{"formula": "vapor-phase oxidative addition (OA) step PtCl2(CO)2 + Cl2 → PtCl4(CO)2", "xc": "transition-state theory with Eckart tunneling on ωB97M-V//ωB97X-D3(BJ)", "remark": "this method missed its lab check on rates; spin-contaminated; may be far slower at low pressure", "log10 of the rate constant in cm³ molecule⁻¹ s⁻¹ (100 °C, high-pressure limit)": -43.1, "log10 of the rate constant in cm³ molecule⁻¹ s⁻¹ (200 °C, high-pressure limit)": -36.8, "log10 of the rate constant in cm³ molecule⁻¹ s⁻¹ (300 °C, high-pressure limit)": -32.7, "log10 of the rate constant in cm³ molecule⁻¹ s⁻¹ (400 °C, high-pressure limit)": -29.8}
{"formula": "gas-phase reaction HfCp2Cl2 + cyclo[NHSiH2NHSiH2] → Hf(NHSiH2NHSiH2(cyclo[CHCHCHCHCH]))CpCl2", "case": "second reactant: a molecular model of a silazane ring of two Si; surface modeled: silicon nitride", "xc": "transition-state theory with Eckart tunneling on PW6B95-D3(BJ)//ωB97X-D3(BJ)", "remark": "not checked against measurements; another of the model's groups binds in the highest saddle, which may lie too low; a structure keeps a stray imaginary mode; part of the path wasn't followed, so the barrier may be higher", "log10 of the rate constant in cm³ molecule⁻¹ s⁻¹ (100 °C, high-pressure limit)": -26.1, "log10 of the rate constant in cm³ molecule⁻¹ s⁻¹ (200 °C, high-pressure limit)": -24.1, "log10 of the rate constant in cm³ molecule⁻¹ s⁻¹ (300 °C, high-pressure limit)": -22.7, "log10 of the rate constant in cm³ molecule⁻¹ s⁻¹ (400 °C, high-pressure limit)": -21.7}
{"formula": "the gas-phase protolysis Ir(OH)3F3 + H2O → Ir(OH)4F2 + HF", "xc": "transition-state theory with Eckart tunneling on ωB97M-V//ωB97X-D3(BJ)", "remark": "this method missed its lab check on rates; strong spin-orbit coupling is left out", "log10 of the rate constant in cm³ molecule⁻¹ s⁻¹ (100 °C, high-pressure limit)": -32.1, "log10 of the rate constant in cm³ molecule⁻¹ s⁻¹ (200 °C, high-pressure limit)": -28.1, "log10 of the rate constant in cm³ molecule⁻¹ s⁻¹ (300 °C, high-pressure limit)": -25.4, "log10 of the rate constant in cm³ molecule⁻¹ s⁻¹ (400 °C, high-pressure limit)": -23.5}
{"formula": "gas-phase reaction Hf(OH)2Cl2 + H2O → Hf(OH)3Cl + HCl", "xc": "transition-state theory with Eckart tunneling on r2SCAN-D4//ωB97X-D3(BJ)", "remark": "the same calculation in ωB97M-V missed its lab check on rates", "log10 of the rate constant in cm³ molecule⁻¹ s⁻¹ (100 °C, high-pressure limit)": -15.3, "log10 of the rate constant in cm³ molecule⁻¹ s⁻¹ (200 °C, high-pressure limit)": -14.8, "log10 of the rate constant in cm³ molecule⁻¹ s⁻¹ (300 °C, high-pressure limit)": -14.5, "log10 of the rate constant in cm³ molecule⁻¹ s⁻¹ (400 °C, high-pressure limit)": -14.2}
{"formula": "the gas-phase ligand exchange Ru(CH3)Cp(CO)2 + AlCl3 → RuCpCl(CO)2 + Al(CH3)Cl2", "xc": "transition-state theory with Eckart tunneling on r2SCAN-D4//ωB97X-D3(BJ)", "remark": "not checked against measurements", "log10 of the rate constant in cm³ molecule⁻¹ s⁻¹ (100 °C, high-pressure limit)": -21.7, "log10 of the rate constant in cm³ molecule⁻¹ s⁻¹ (200 °C, high-pressure limit)": -20.4, "log10 of the rate constant in cm³ molecule⁻¹ s⁻¹ (300 °C, high-pressure limit)": -19.5, "log10 of the rate constant in cm³ molecule⁻¹ s⁻¹ (400 °C, high-pressure limit)": -18.8}
{"formula": "vapor-phase ligand metathesis of SiHCl(CH3)2 with AlH3 giving SiH2ClCH3 and AlH2(CH3)", "xc": "transition-state theory with Eckart tunneling on PBE0-D3(BJ)//ωB97X-D3(BJ)", "remark": "not checked against measurements", "log10 of the rate constant in cm³ molecule⁻¹ s⁻¹ (100 °C, high-pressure limit)": -23.7, "log10 of the rate constant in cm³ molecule⁻¹ s⁻¹ (200 °C, high-pressure limit)": -21.7, "log10 of the rate constant in cm³ molecule⁻¹ s⁻¹ (300 °C, high-pressure limit)": -20.4, "log10 of the rate constant in cm³ molecule⁻¹ s⁻¹ (400 °C, high-pressure limit)": -19.4}
{"formula": "vapor-phase ligand metathesis of NbH2F3 with SiH4 giving NbH3F2 and SiH3F", "xc": "transition-state theory with Eckart tunneling on r2SCAN-D4//ωB97X-D3(BJ)", "remark": "not checked against measurements", "log10 of the rate constant in cm³ molecule⁻¹ s⁻¹ (100 °C, high-pressure limit)": -19.7, "log10 of the rate constant in cm³ molecule⁻¹ s⁻¹ (200 °C, high-pressure limit)": -18.3, "log10 of the rate constant in cm³ molecule⁻¹ s⁻¹ (300 °C, high-pressure limit)": -17.4, "log10 of the rate constant in cm³ molecule⁻¹ s⁻¹ (400 °C, high-pressure limit)": -16.7}
{"formula": "gas-phase abstraction reaction of B(CH3)3 with CH3 to give B(CH2)(CH3)2 and CH4", "xc": "transition-state theory with Eckart tunneling on ωB97M-V//ωB97X-D3(BJ)", "log10 of the rate constant in cm³ molecule⁻¹ s⁻¹ (100 °C, high-pressure limit)": -17.9, "log10 of the rate constant in cm³ molecule⁻¹ s⁻¹ (200 °C, high-pressure limit)": -16.9, "log10 of the rate constant in cm³ molecule⁻¹ s⁻¹ (300 °C, high-pressure limit)": -16.1, "log10 of the rate constant in cm³ molecule⁻¹ s⁻¹ (400 °C, high-pressure limit)": -15.6}
{"formula": "the gas-phase protolysis Si(CH3)4 + HBr → SiBr(CH3)3 + CH4", "xc": "transition-state theory with Eckart tunneling on r2SCAN-D4//ωB97X-D3(BJ)", "remark": "the same calculation in ωB97M-V missed its lab check on rates", "log10 of the rate constant in cm³ molecule⁻¹ s⁻¹ (100 °C, high-pressure limit)": -30.6, "log10 of the rate constant in cm³ molecule⁻¹ s⁻¹ (200 °C, high-pressure limit)": -26.8, "log10 of the rate constant in cm³ molecule⁻¹ s⁻¹ (300 °C, high-pressure limit)": -24.3, "log10 of the rate constant in cm³ molecule⁻¹ s⁻¹ (400 °C, high-pressure limit)": -22.6}
{"formula": "gas-phase protolysis NbH3Cp2 + CH3OH → NbH2(CH3O)Cp2 + H2", "xc": "transition-state theory with Eckart tunneling on PBE0-D3(BJ)//ωB97X-D3(BJ)", "remark": "the same calculation in ωB97M-V missed its lab check on rates", "log10 of the rate constant in cm³ molecule⁻¹ s⁻¹ (100 °C, high-pressure limit)": -35.5, "log10 of the rate constant in cm³ molecule⁻¹ s⁻¹ (200 °C, high-pressure limit)": -31.0, "log10 of the rate constant in cm³ molecule⁻¹ s⁻¹ (300 °C, high-pressure limit)": -28.0, "log10 of the rate constant in cm³ molecule⁻¹ s⁻¹ (400 °C, high-pressure limit)": -25.9}
{"formula": "the gas-phase protolysis Si(CH3)4 + HI → SiI(CH3)3 + CH4", "xc": "transition-state theory with Eckart tunneling on PBE0-D3(BJ)//ωB97X-D3(BJ)", "remark": "the same calculation in ωB97M-V missed its lab check on rates", "log10 of the rate constant in cm³ molecule⁻¹ s⁻¹ (100 °C, high-pressure limit)": -30.1, "log10 of the rate constant in cm³ molecule⁻¹ s⁻¹ (200 °C, high-pressure limit)": -26.4, "log10 of the rate constant in cm³ molecule⁻¹ s⁻¹ (300 °C, high-pressure limit)": -24.0, "log10 of the rate constant in cm³ molecule⁻¹ s⁻¹ (400 °C, high-pressure limit)": -22.3}
{"formula": "the gas-phase protolysis TaH3(CH3O)2 + H2 → TaH4(CH3O) + CH3OH", "xc": "transition-state theory with Eckart tunneling on ωB97M-V//ωB97X-D3(BJ)", "remark": "this method missed its lab check on rates", "log10 of the rate constant in cm³ molecule⁻¹ s⁻¹ (100 °C, high-pressure limit)": -35.1, "log10 of the rate constant in cm³ molecule⁻¹ s⁻¹ (200 °C, high-pressure limit)": -29.1, "log10 of the rate constant in cm³ molecule⁻¹ s⁻¹ (300 °C, high-pressure limit)": -25.5, "log10 of the rate constant in cm³ molecule⁻¹ s⁻¹ (400 °C, high-pressure limit)": -23.3}
{"formula": "gas-phase abstraction WH2Cp2 + F → WHCp2 + HF", "xc": "transition-state theory with Eckart tunneling on ωB97M-V//ωB97X-D3(BJ)", "remark": "not checked against measurements; in ωB97M-V at 300 °C it's limited by collisions, so only an upper bound; overstated, as the saddle lies below the reactants; strong spin-orbit coupling is left out", "log10 of the rate constant in cm³ molecule⁻¹ s⁻¹ (100 °C, high-pressure limit)": -9.3, "log10 of the rate constant in cm³ molecule⁻¹ s⁻¹ (200 °C, high-pressure limit)": -9.2, "log10 of the rate constant in cm³ molecule⁻¹ s⁻¹ (300 °C, high-pressure limit)": -9.2, "log10 of the rate constant in cm³ molecule⁻¹ s⁻¹ (400 °C, high-pressure limit)": -9.2}
{"formula": "gas-phase reaction Al(CH3)ClI + HI → AlClI2 + CH4", "xc": "transition-state theory with Eckart tunneling on PW6B95-D3(BJ)//ωB97X-D3(BJ)", "remark": "the same calculation in ωB97M-V missed its lab check on rates", "log10 of the rate constant in cm³ molecule⁻¹ s⁻¹ (100 °C, high-pressure limit)": -16.7, "log10 of the rate constant in cm³ molecule⁻¹ s⁻¹ (200 °C, high-pressure limit)": -16.2, "log10 of the rate constant in cm³ molecule⁻¹ s⁻¹ (300 °C, high-pressure limit)": -15.8, "log10 of the rate constant in cm³ molecule⁻¹ s⁻¹ (400 °C, high-pressure limit)": -15.4}
{"formula": "the gas-phase protolysis WOCl3F + HF → WOCl2F2 + HCl", "xc": "transition-state theory with Eckart tunneling on CCSD(T)//ωB97X-D3(BJ)", "remark": "the same calculation in ωB97M-V missed its lab check on rates; its basis overbinds saddles with such heavy atoms, so the barrier is probably too low", "log10 of the rate constant in cm³ molecule⁻¹ s⁻¹ (100 °C, high-pressure limit)": -17.1, "log10 of the rate constant in cm³ molecule⁻¹ s⁻¹ (200 °C, high-pressure limit)": -16.3, "log10 of the rate constant in cm³ molecule⁻¹ s⁻¹ (300 °C, high-pressure limit)": -15.8, "log10 of the rate constant in cm³ molecule⁻¹ s⁻¹ (400 °C, high-pressure limit)": -15.4}
{"formula": "vapor-phase oxidative addition (OA) step RhCl3 + H2O → RhH(OH)Cl3", "xc": "transition-state theory with Eckart tunneling on PBE0-D3(BJ)//ωB97X-D3(BJ)", "remark": "the same calculation in ωB97M-V missed its lab check on rates; a ground state's spin is unsure; needs a change of spin, so may be far slower; may be far slower at low pressure; a path in another spin may be far faster", "log10 of the rate constant in cm³ molecule⁻¹ s⁻¹ (100 °C, triplet path, high-pressure limit)": -28.5, "log10 of the rate constant in cm³ molecule⁻¹ s⁻¹ (200 °C, triplet path, high-pressure limit)": -25.1, "log10 of the rate constant in cm³ molecule⁻¹ s⁻¹ (300 °C, triplet path, high-pressure limit)": -22.9, "log10 of the rate constant in cm³ molecule⁻¹ s⁻¹ (400 °C, triplet path, high-pressure limit)": -21.3}